| Formula | Method | Remark | Adsorption energy referenced to the isolated gas-phase atom (negative if bound) [eV] |
|---|---|---|---|
| single Ru adatom on Ga-substituted Cu(100) (Ga in 1/4 of the top layer) | RPBE | the same calculation in r2SCAN+rVV10 missed its lab check on metal adatoms; the added element's arrangement is assumed | -3.455 |
| Ru adatom on Ir(2 ML)/Ru(0001), pseudomorphic | RPBE | the same calculation in r2SCAN+rVV10 missed its lab check on metal adatoms; functionals disagree on its spin; the added element's arrangement is assumed | -4.636 |
| single Mo adatom on Ru-substituted W(110) (Ru in 1/4 of the top layer) | DFT-PBEsol | the same calculation in r2SCAN+rVV10 missed its lab check on metal adatoms; the added element's arrangement is assumed | -6.168 |